[HSE] Cu₂ZnSiS₂Se₂ (Fmm2), pressure: 2 GPa: maximum first-shell bond length around silicon = 2.269 Å, relative volume variation = -2.557 %